DFT results

| Formula | System | Method | Remark | Activation barrier with respect to the separately adsorbed reactants [eV] |
|---|---|---|---|---|
| the reaction cyclo[CH(O)CHCHCHCHCH]* + O* → cyclo[CCHCHCH(O)CHCH]* + OH* on Ir(100) | - | rev-vdW-DF2 | this method missed its lab check; the barrier may be too low, as DFT didn't follow the whole path; a lower minimum lies just before the saddle | 1.27 |
| reaction Ru(C6H6)(chd)* + O* → Ru(cyclo[CCHCHCHCHCH])(chd)* + OH* on Ru(10-15) precovered with 5.9 O per nm² | 1.69 nm² cell, chd: 1,3-cyclohexadiene | rev-vdW-DF2 | this method missed its lab check on clean surfaces' barriers; the layer rearranges into a higher form than its reference, and a lower one may exist; an adsorbate's ring lies on the surface, and has nearly left its metal; the search may have missed a lower arrangement of the layer | 1.28 |
| reaction Rh(EtCp)(cod)* + O* → Rh(cyclo[C(CHCH3)CHCHCHCH])(cod)* + OH* on Rh(211) | cod: 1,5-cyclooctadiene | r2SCAN+rVV10//rev-vdW-DF2 | the same calculation in rev-vdW-DF2 missed its lab check; an adsorbate's ring lies on the surface, and has nearly left its metal; the barrier may be far too high, as the path may not begin at the reactant's lowest pose; the slab's lower magnetic state isn't used | 1.42 |
| the reaction MoHCp(CO)3* + H* → MoH(CO)3* + CpH* on Mo(110) precovered with 11.4 H per nm² | 1.75 nm² cell | r2SCAN+rVV10//rev-vdW-DF2 | the same calculation in rev-vdW-DF2 missed its lab check on clean surfaces' barriers; it may split as it lands; the barrier may be far too high, as the path may not begin at the reactant's lowest pose; the path's real top is probably higher; only an estimate, as no saddle converged | 4.56 |